First-principles data

Formula  Case  Method  Remark  Result
CCHCHCHCC on the (211) surface of iridium  -  rev-vdW-DF2  -  Bader charge on the adsorbate (net) -0.87 e; work function change upon adsorption at one adsorbate per 1.09 nm² -0.71 eV; maximum harmonic vibrational wavenumber of the adsorbate 3057 cm-1
adsorbed Mo(OH) on the Mo–Si-terminated t-MoSi₂(110) surface (t = tetragonal)  -  rev-vdW-DF2  -  Bader charge on the adsorbate (net) 0.06 e; work function change upon adsorption at one adsorbate per 1.25 nm² 0.20 eV; maximum harmonic vibrational wavenumber of the adsorbate 3700 cm-1
SiI₃ on the (110) surface of molybdenum  -  rev-vdW-DF2  some starts fell apart, so it may be short-lived  Bader charge on the adsorbate (net) -0.72 e; work function change upon adsorption at one adsorbate per 1.12 nm² -0.63 eV; maximum harmonic vibrational wavenumber of the adsorbate 242 cm-1
cyclo[C(CHCH₂)CCCHCH]* on Si-terminated NiSi₂(111)  -  rev-vdW-DF2  -  Bader charge on the adsorbate (net) -2.20 e; work function change upon adsorption at one adsorbate per 1.15 nm² -0.45 eV; maximum harmonic vibrational wavenumber of the adsorbate 3102 cm-1
SiMe3(NHSiMe3) adsorbed on bare α-Al2O3(0001)  adsorbed without dissociation, 0.73/nm²  r²SCAN+rVV10  -  Bader charge on the adsorbate (net, positive for electron loss) 0.01 e; vacuum level shift upon adsorption -0.77 eV
CHC adsorbed on Rh(111) precovered with 4.0 CH3C per nm²  1.01 nm² cell  rev-vdW-DF2  -  Bader charge on the adsorbate (net) -0.56 e; ΔΦ (after minus before adsorption) -0.09 eV; maximum harmonic vibrational wavenumber of the adsorbate 3054 cm-1
Ga(acac)3 adsorbed on α-cristobalite SiO2(101) with 4.9 single silanols per nm²  adsorbed without dissociation, 0.61/nm²  r²SCAN+rVV10  -  Bader charge on the adsorbate (net, positive for electron loss) 0.07 e; vacuum level shift upon adsorption -0.76 eV
N2H4 adsorbed on bare CoSi2(111), ending in a Si-Co-Si trilayer  coverage 0.91 per nm², intact  r²SCAN+rVV10  -  Bader charge on the adsorbate (net, positive for electron loss) -0.01 e; change in surface work function due to the adsorbate -0.67 eV
PO(ads) on IrSi(011) (b < a < c setting) with outermost Si layer  -  rev-vdW-DF2  -  Bader charge on the adsorbate (net) -0.62 e; work function change upon adsorption at one adsorbate per 1.57 nm² 0.14 eV; maximum harmonic vibrational wavenumber of the adsorbate 661 cm-1
Ru(cyclo[C(CH2CH2)CHCHCHCHCH]) adsorbed on Ru(10-15)  -  rev-vdW-DF2  -  Bader charge on the adsorbate (net) -0.39 e; work function change upon adsorption at one adsorbate per 1.35 nm² -0.70 eV; maximum harmonic vibrational wavenumber of the adsorbate 3076 cm-1
iPr-amd adsorbed on Al/Ni-terminated NiAl(110)  iPr-amd: N,N'-diisopropylacetamidinate  rev-vdW-DF2  -  Bader charge on the adsorbate (net) -0.93 e; work function change upon adsorption at one adsorbate per 1.64 nm² -0.88 eV; maximum harmonic vibrational wavenumber of the adsorbate 3114 cm-1
Mo(NH3)Br3 adsorbed on Mo/N-terminated β-Mo2N(001)  -  rev-vdW-DF2  some starts fell apart, so it may be short-lived  Bader charge on the adsorbate (net) -0.63 e; work function change upon adsorption at one adsorbate per 1.08 nm² -0.30 eV; maximum harmonic vibrational wavenumber of the adsorbate 3395 cm-1
AlClF adspecies on the Al termination of Al₃Ta(110)  -  rev-vdW-DF2  -  Bader charge on the adsorbate (net) -0.45 e; work function change upon adsorption at one adsorbate per 1.4 nm² 0.34 eV; maximum harmonic vibrational wavenumber of the adsorbate 523 cm-1
H₂S on Si₀.₅Ge₀.₅(100) whose Si–Ge dimers carry OH on Si and H on Ge, alternating sides along the row  adsorbed without dissociation, 0.82/nm²  r²SCAN+rVV10  one random arrangement of the alloy  Bader charge on the adsorbate (net, positive for electron loss) 0.03 e; vacuum level shift upon adsorption 0.10 eV
SiMe3(NHSiMe3) adsorbed on 4H-SiC(0001), with one H on each top Si atom  coverage 0.64 per nm², intact  r²SCAN+rVV10  -  Bader charge on the adsorbate (net, positive for electron loss) -0.01 e; vacuum level shift upon adsorption 0.07 eV
AsH₃ on mono-Cl-terminated Ge(100)-(2×1), both dimer atoms carrying one Cl each  adsorbed without dissociation, 0.78/nm²  r²SCAN+rVV10  -  Bader charge on the adsorbate (net, positive for electron loss) 0.02 e; vacuum level shift upon adsorption -0.01 eV
O₃ adsorbed on fluorinated bixbyite In₂O₃(111) with 3.4 bridging F per nm²  adsorbed without dissociation, 0.56/nm²  r²SCAN+rVV10  -  Bader charge on the adsorbate (net, positive for electron loss) -0.15 e; vacuum level shift upon adsorption -0.12 eV
CH₃N(C)CH₂CN(CH₃)CH₃ on the (111) surface of nickel  -  rev-vdW-DF2  -  Bader charge on the adsorbate (net) -0.51 e; work function change upon adsorption at one adsorbate per 0.85 nm² -1.74 eV; maximum harmonic vibrational wavenumber of the adsorbate 3034 cm-1
TiCl₄ on the fluorinated (001) surface of monoclinic ZrO₂ carrying 7.5 bridging F atoms per nm²  adsorbed without dissociation, 0.93/nm²  r²SCAN+rVV10  -  Bader charge on the adsorbate (net, positive for electron loss) -0.05 e; vacuum level shift upon adsorption 0.44 eV
MeSO3H adsorbed on hydroxylated monoclinic HfO2(-111), with 2.3 terminal OH and 2.3 bridging OH per nm²  coverage 0.76 per nm², intact  r²SCAN+rVV10  at best metastable, as a reacted form is lower in r2SCAN+rVV10  Bader charge on the adsorbate (net, positive for electron loss) 0.02 e; vacuum level shift upon adsorption -0.97 eV
NO adsorbed on Si(100)-(2×1), with one F on each dimer atom  coverage 0.85 per nm², intact  r²SCAN+rVV10  at best metastable, as a reacted form is lower in r2SCAN+rVV10  Bader charge on the adsorbate (net, positive for electron loss) -0.01 e; vacuum level shift upon adsorption -0.10 eV; size of the Hirshfeld-partitioned spin moment on the adsorbed species 0.92 μ_B
Hf(NMe2)4 adsorbed on bare C54-TiSi2(001)  adsorbed without dissociation, 0.64/nm²  r²SCAN+rVV10  the thin slab distorts; the surface is metastable, as it has a lower form  Bader charge on the adsorbate (net, positive for electron loss) -0.24 e; change in surface work function due to the adsorbate -0.62 eV
Co(CH₂CHCH) on the (0001) surface of cobalt  -  rev-vdW-DF2  -  Bader charge on the adsorbate (net) -0.55 e; work function change upon adsorption at one adsorbate per 0.85 nm² -0.97 eV; maximum harmonic vibrational wavenumber of the adsorbate 3025 cm-1
H₂O on free-standing monolayer MoS₂ with 1/16 of the top-layer S atoms removed  adsorbed without dissociation, 0.72/nm²  r²SCAN+rVV10  -  Bader charge on the adsorbate (net, positive for electron loss) -0.01 e; vacuum level shift upon adsorption -0.29 eV